DFT results

low-density amorphous InGaZnO$_4$ (5.24 g/cm³), In atom (neighbours O at 2.12, 2.14, 2.16, 2.16, 2.25 and 2.33 Å; nearest metal Ga at 3.08 Å; 4.63 Å from the defect) at an O vacancy (charge +1; the missing O was bonded to 1 In, 1 Ga and 1 Zn; nearest metals Ga at 1.7 Å, In at 2.2 Å, Zn at 3.0 Å, Zn at 3.4 Å and Zn at 3.8 Å); HSE06 on r2SCAN geometries (remark: not checked against measurements; a learned potential made the glass; this method's Ga and In couplings were 30 to 70% too small in two measured radicals; the isotropic part lacks core polarization; this form is never the stable one in HSE06); ¹¹⁵In isotropic hyperfine coupling constant: -14.7 MHz; smallest-magnitude principal value of the ¹¹⁵In hyperfine tensor: -14.4 MHz; ¹¹⁵In hyperfine interaction along the principal axis of second-strongest coupling: -14.6 MHz; ¹¹⁵In A-tensor principal value (largest by absolute value): -15.0 MHz
breakdown of RhCl(CO) already adsorbed on rhodium (111) into RhCl* and CO*; RPBE//rev-vdW-DF2 (remark: an earlier saddle may be higher); activation energy from the adsorbed reactant: 0.63 eV
amorphous Ta$_2$O$_5$ surface bearing 4.7 OH groups per nm², reaction O-H* + MoO2Cl2 → O-MoO2Cl* + HCl at a full inhibitor layer of aniline (bound by aniline + OH* → C6H6N* + H2O; 3.9 per nm²), less one molecule per cell,, 1.27 nm² slab cell, gas phase at 10 Pa; transition-state theory on r2SCAN+rVV10 (remark: not checked against measurements; one patch of a glass that a learned potential made; the slab has a lower form; with estimated vibrations); Arrhenius activation energy of the surface reaction starting from the adsorbed state at 400 °C: 0.66 eV; log10 of the prefactor of the reaction from the adsorbed state in s⁻¹ at 400 °C: 13.2; common logarithm of the forward reaction rate coefficient (per second, from the adsorbed state) at 400 °C: 8.3; log10 of the reverse rate constant in s⁻¹ at 400 °C: 9.7; log10 of the reaction probability at 400 °C: -4.7
NiSi in Pnma, orthorhombic, vacancy-mediated tin diffusion, substitutional on the Si site, paired with a Si vacancy, b < a < c setting, chemical potentials limited by the elemental phases or spontaneous vacancy formation, competing compounds neglected; RPBE on r2SCAN geometries (remark: the same calculation in r2SCAN missed its lab check; an upper bound; diffusion in real samples may be far faster); activation energy of diffusion with equilibrium vacancies, Ni-rich: 1.62 eV; activation energy of diffusion with equilibrium vacancies, Si-rich: 2.55 eV
an adlayer of CHC on N/Ti-terminated TiN(100), 1.07 nm² cell; RPBE//rev-vdW-DF2 (remark: not checked against measurements; at best metastable in rev-vdW-DF2); ΔE$_f$ per adsorbate at 10.2 nm^-2 vs. CH$_4$(g) and H$_2$(g), mean: 5.27 eV
5-atom antimony nucleus on the clean GaN(10$\bar{1}$0) surface, lowest-energy non-flat-lying structure; r2SCAN+rVV10; r$_{min}$(Sb-Sb) within the cluster: 2.84 angstrom; minimum distance to surface N atoms: 2.12 angstrom; sum of the Bader charges of the cluster atoms: 1.01 e; Hirshfeld-partitioned net spin moment on the supported cluster: 0.9 μ_B; E$_{adh}$ (vs. isolated cluster at its as-adsorbed geometry, positive if bound): 8.12 eV
AlN(10$\bar{1}$0) with Al-NH$_2$ and N-H surface groups, one on each top Al and N atom, reaction N-H* + N-AlMe(OiPr)* → (N)2Al(OiPr)* + CH4 (later ligand exchange; following N-H* + AlMe2(OiPr) → N-AlMe(OiPr)* + CH4; the grafted Al is bonded to one N and one NH2 of the surface), slab model with a 0.93 nm² lateral cell; r2SCAN+rVV10; zero-point energy difference between transition state and initial state: -0.12 eV
the Ru-rich antiphase boundary on (1 0 0) with displacement vector 1/2[1 -1 1] in CsCl-type RuAl; DFT (PBEsol) (remark: not checked against measurements); APB energy, Al-rich limit (μ_Al of elemental Al): 2.674 J/m2